First-principles data

Calculations on Be at an Ru site in a-Ru$_{80}$P$_{20}$ (mean over sites) with r2SCAN (remark: not checked against measurements; a learned potential made the glass; some hops end in hardly any well; sites were chosen for an easy hop of the host's atom) yield a ΔE‡ for the hop into a neighboring Ru vacancy of 0.46 eV.
With HSE06 on r2SCAN geometries, we obtain for an In atom (bonded to 6 O; 3.82 Å from the defect) at an O vacancy holding one H (charge +1; as H on metal; the missing O was bonded to 3 In and 1 Ga; nearest metals In at 2.2 Å, In at 2.2 Å, In at 2.2 Å, Ga at 2.3 Å and Ga at 4.0 Å) in amorphous oxide of In and Ga in the atomic ratio 2:1 (remark: such values missed their lab check, which had only other elements; a learned potential made the glass) a C_Q (e²qQ/h) of ¹¹⁵In of 182 MHz.
Calculations on an interfacial N dangling bond backed by three Ga, with F added, in Si$_{3}$N$_{4}$ on the polar faces of GaN (1.1 Å into the GaN from interface 2, the N face, (000-1), of GaN against Si3N4) with HSE06 (remark: one site in one model; the passivant doesn't stay bonded at the defect; the defect moves or rebonds away from this site) yield a net spin moment of the cell at charge -2 of 0.00 μ_B, a F–Si bond length, the shortest bond of the F atom, in charge state -2 of 1.663 Å and an intrinsic atomic orbital (IAO) partial charge of F in charge state -2 of -0.52 e.
Calculations on the gas-phase reaction CoCl$_{2}$ + HN(CH$_{3}$)$_{2}$ → Co(N(CH$_{3}$)$_{2}$)Cl + HCl with ωB97X-D3(BJ) yield a distance between the Co and Cl atoms of the reacting bond in the first reactant of 2.09 Å, a Mayer bond order of the first reactant's reacting cobalt–chlorine bond of 1.13, a q(Co) (Hirshfeld, reactant 1) of 0.44 e, a reacting H-N bond distance in reactant 2 of 1.01 Å and a H–N Mayer bond order in the second reactant (reacting bond) of 0.98.
Calculations on the reaction Rh(Me-amd)(CO)2* → Rh(Me-amd)(CO)* + CO* on Rh(111) precovered with 5.7 NH per nm² (1.57 nm² cell, Me-amd: N,N'-dimethylacetamidinate) with rev-vdW-DF2 yield a r(Rh···C) of the scissile bond in the transition structure of 2.28 Å, a TS imaginary mode frequency with a frozen slab (absolute value) of 17 cm⁻¹, a net adsorbate charge at the transition state from Bader analysis of -0.48 e and a ZPE difference between transition state and initial state of -0.04 eV.
With ωB97M-V//ωB97X-D3(BJ), we obtain for the gas-phase dissociation Zr(OMe)3(OSiMe3) → Zr(OMe)2(OSiMe3) + OCH3 (remark: not checked against measurements) a bond cleavage energy at 0 K of 4.86 eV.
Calculations on the Hf–Cl complex (Hf$_{Zr}$–Cl$_{O}$) in monoclinic zirconium dioxide (charge +1, on the O site with 3 Zr at 2.05 to 2.16 Å, atom: Hf with 6 O at 2.03 to 2.32 Å and 1 Cl at 2.42 Å, part of the defect) with r2SCAN yield a ground-state q$_{Bader}$(Hf) of 2.59 e.
Calculations on Cl trapped at a vacancy of W in tungsten carbide [P$\bar{6}$m2] (Cl next to 5 W and 5 C, host C displaced off the lattice sites, including the vacancy's formation, Cl taken from HCl with release of H2, removed W referred to the pure element) with r2SCAN+rVV10 on rescaled r2SCAN geometries (remark: not checked against measurements) yield a solution energy E$_{sol}$ excluding zero-point energy of 9.28 eV and a solution energy with zero-point vibrational energy (ZPVE) evaluated at the r2SCAN level of 9.30 eV.
Calculations on a Mo atom (bonded to 6 C, and to Si of the surface) of intact adsorbed Mo(CO)6 on bare β-Si3N4(0001) (coverage 0.67 per nm²) with HSE06 ΔSCF on r2SCAN+rVV10 geometries (remark: not checked against measurements; the surface is metastable, as it has a lower form; at best metastable, as a reacted form is lower; less sure for a transition metal in a compound) yield a core-level Mo 3d5/2 binding-energy shift relative to Mo bonded to 6 C in gaseous hexacarbonylmolybdenum of -0.50 eV.
Calculations on Al on Si's site next to Sc on Si's site in 4H-SiC [P63mc] (4H polytype, charge -1, spin 1/2, on the hexagonal site of Si and the quasi-cubic site of Si, about Cs symmetry, nucleus: Al with 4 C at 1.95 to 1.99 Å, part of the defect, 1.99 Å from the atom with the most spin) with HSE06 (remark: the isotropic part lacks core polarization) yield an a$_{iso}$(²⁷Al) of -24.9 MHz and an axial part b of the aluminum-27 hyperfine interaction (A∥ = A$_{iso}$ + 2b) of 2.16 MHz.
With r2SCAN with HSE06 band edges, we obtain for an interstitial Ta atom (Ta$_{i}$) in ordered In$_{0.25}$Al$_{0.75}$P [P$\bar{4}$3m] (an ordered alloy, with the pure elements as reservoirs) (remark: a lower state may be missing; not checked against measurements) a defect formation energy at mid-gap of 3.58 eV and a preferred defect charge q with the electron chemical potential at mid-gap of 2 e.
With PBEsol ΔSCF on r2SCAN+rVV10 geometries, we obtain for a C atom (in C2H6N; bonded to 3 H and N; C-N 1.45 Å) of the adsorbed product of the step Ta(NMe2)5 → Ta(NMe2)4* + NMe2* on clean Ru(0001) (coverage 0.99 per nm²) (remark: not checked against measurements; the product may have lower forms) a C 1s XPS chemical shift vs. C bonded to 3 H and N in gas-phase Ta[N(CH3)2]5 (adsorbate-free surface work function added) of 0.18 eV.
Calculations on an O atom (bonded to 3 Ga at 1.84 to 1.89 Å) (the lower in coupling of 2 such) in amorphous oxide of Ga and Zn in the atomic ratio 2:1 (defect-free, quenched sample 3) with r2SCAN with semicore states (remark: such values missed their lab check; a learned potential made the glass) yield an oxygen-17 quadrupolar coupling C_Q of 5.51 MHz.
Calculations on an O dangling bond (backed by two Hf) near the interface of amorphous HfO2 on monolayer MoS2 (1.2 Å into the amorphous HfO2 from interface 1, total charge 0, reaction: O-H → bare O + H on a nearby anion) with RPBE (remark: one path at one site in one model; not checked against measurements) yield a forward activation energy of 0.74 eV.
With ωB97M-V//ωB97X-D3(BJ), we obtain for the formation of SiCl(CH$_{2}$)(CH$_{3}$)$_{2}$ and HBr from SiCl(CH$_{3}$)$_{3}$ and a free Br atom via gas-phase abstraction a κ$_{Eckart}$ (highest TS, 100 °C) of 1, a κ$_{Eckart}$ (highest TS, 200 °C) of 1, a κ$_{Eckart}$ (highest TS, 300 °C) of 1 and a κ$_{Eckart}$ (highest TS, 400 °C) of 1.
With ωB97M-V/SMD//B3LYP-D4, we obtain for the third transition state in the aqueous cleavage of the Si-O bond of Si(CF3)(OH)2-OSiH3 (a cluster model of a low-k film or a silane's monolayer) by HF (3 further explicit waters, etchant at 1 mol/L, associative path; at this point: Si-O breaks) a Wiberg bond index of the Si–O bond to the leaving group of 0.22, an intrinsic atomic orbital partial charge on the central silicon atom of 1.80 e and an IAO charge on the leaving O of -0.86 e.
With r2SCAN, we obtain for a near-interface As dangling bond in Al$_{2}$O$_{3}$/In$_{0.5}$Ga$_{0.5}$As(110) with two As-Ga back bonds and one As-In back bond (1.1 Å into the In0.5Ga0.5As from interface 2, the lower (110) face of In0.5Ga0.5As against Al2O3, total charge +1, reaction: As-H → bare As + H in a nearby bond) (remark: one path at one site in one model; the products have a lower arrangement; only H's modes are counted; not checked against measurements) a zero-point energy contribution to the forward reaction barrier for hydrogen (¹H) of -0.110 eV, a zero-point energy of the transition state minus that of the reactant state, with deuterium of -0.078 eV, a change in reverse barrier height due to zero-point energy, H case of -0.086 eV, a zero-point vibrational energy correction to the reverse activation barrier, deuterium isotope of -0.061 eV, a zero-point energy of the products minus that of the reactants, with hydrogen of -0.024 eV and a ZPE(final state) − ZPE(initial state), D isotope of -0.017 eV.
Calculations on the reaction HfH3* + F* + SiH4(g) → HfH4* + SiH3F(g) at a top Hf atom (originally bonded to 6 F; already out on the surface, 6.3 Å from its lattice site) on fluorinated m-HfO$_{2}$($\bar{1}$11) with 18.3 F/nm² (in a rebuilt form of the surface, 1.31 nm² cell) with HSE06-D3(BJ)//r2SCAN+rVV10 (remark: not checked against measurements; includes a rearrangement of the surface; the last uptake includes an O atom's return to its site; the surface has many rebuilt forms, and lower ones may exist; the surface is metastable, as it has a lower form) yield a reaction energy of the ligand's uptake of 0.69 eV.
Calculations on a normal Si-O bond in the near-interface region of the SiO$_{2}$/Si(001) stack (0.7 Å into the amorphous SiO2 from interface 1, total charge 0, reaction: Si-O + NH3 → Si-NH2 + H-O) with r2SCAN (remark: one path at one site in one model; the bonds that change differ from those named; more than one step, with one saddle converged; not checked against measurements) yield a forward activation energy of 2.39 eV and an activation energy of the reverse reaction of 0.70 eV.
Calculations on the splitting of the silicon–chlorine bond of Si(SiH$_{3}$)$_{3}$–Cl (a cluster mimicking silicon etched with a halogen) by HF$_{2}$⁻ in water (1 further explicit water, etchant at 1 mol/L, associative path) with PBE0-D3(BJ)/SMD//B3LYP-D4 (remark: this method missed its lab check; no saddle was found, so a constrained structure stands in for it; with so few waters the separated reactants lie too high, so the etchant seems too reactive) yield a relative free energy of TS2 at 25 °C (Si-Cl cleavage, separated reactants taken as zero) of 0.8 kJ mol⁻¹.
With r2SCAN molecular dynamics, we obtain for one impact of a neutral 25 eV Ar atom on Cl/Ge(100)-(2×1) (two Cl per dimer, one on each atom) (incident along the normal, aimed at a point 0.1 Å from the highest Ge atom, on a line that passes 0.70 Å from Cl 2.0 Å above the top and 0.10 Å from Ge at the top, slab at 0 K, depths below the host's highest atom, negative above it) (remark: one trajectory, not a mean) a nearest-neighbor distance d$_{NN}$ of the projectile at 41.6 fs of 2.71 Å, a nearest-neighbor distance d$_{NN}$ of the projectile at 57 fs of 2.24 Å, a nearest-neighbor distance d$_{NN}$ of the projectile at 92.3 fs of 2.81 Å, a nearest-neighbor distance d$_{NN}$ of the projectile at 128.6 fs of 3.28 Å, a nearest-neighbor distance d$_{NN}$ of the projectile at 209.6 fs of 3.20 Å and a nearest-neighbor distance d$_{NN}$ of the projectile at 251.6 fs of 3.75 Å.
With r2SCAN, we obtain for an In atom (neighbours O at 2.09, 2.11, 2.20, 2.20 and 2.27 Å; nearest metal Ga at 2.97 Å; 6.0 Å from the defect) at an O vacancy holding one H (charge 0; as H on metal; the missing O was bonded to 2 In, 1 Ga and 1 Zn; nearest metals In at 2.1 Å, Zn at 2.2 Å, In at 2.3 Å, Ga at 3.2 Å and Ga at 3.4 Å) in a-InGaZnO$_{4}$ (cooling rate 270 K/ps) (remark: not checked against measurements; a learned potential made the glass; it may ionize in a larger cell; this method's Ga and In couplings were 30 to 70% too small in two measured radicals; the isotropic part lacks core polarization; this form is never the stable one in HSE06) a ¹¹⁵In isotropic hyperfine coupling constant of 189 MHz, a ¹¹⁵In A-tensor principal value (smallest by absolute value) of 188 MHz, a ¹¹⁵In A-tensor principal value (middle by absolute value) of 188 MHz and a ¹¹⁵In A-tensor principal value (largest by absolute value) of 191 MHz.
Calculations on a Ga atom (bonded to 5 O at 1.83 to 2.22 Å) in amorphous mixed oxide of indium, gallium and zinc in the atomic proportions 1:2:1 (defect-free, quenched sample 8) with LAK on r2SCAN geometries (remark: such values missed their lab check; a learned potential made the glass) yield a C_Q(⁷¹Ga) of -20.7 MHz.
With r2SCAN ΔSCF, we obtain for an added F atom (bonded to 2 Zr at 2.09 to 2.10 Å with an angle of 142°; 2.5 Å into the orthorhombic Hf0.5Zr0.5O2 from the electrode's outer plane that the polarization points towards) at interstitial F (2.5 Å into the orthorhombic Hf0.5Zr0.5O2 from the electrode's outer plane that the polarization points towards) in a stack of orthorhombic-phase Hf$_{0.5}$Zr$_{0.5}$O$_{2}$ layer contacted on both sides by W(001), with oxygen added at 6.0 atoms nm⁻² (remark: atoms' shifts narrowly missed their lab check; one small model of the interface; the stack has a lower, rebuilt form; includes a wider rearrangement of the stack; the oxide's binding energies are probably too high) a F 1s XPS peak position in binding energy (E$_{F}$ = 0, calibrated to one measured peak) of 685.30 eV.